When SiSe2 (P21/c) is calculated with r2SCAN+rVV10 shifted to the HSE06 gap, the principal refractive index at 589 nm (22° from a) is 2.36, the refractive index at 589 nm for light polarized along b is 2.51 and the n(589 nm) at 32° from c is 2.52.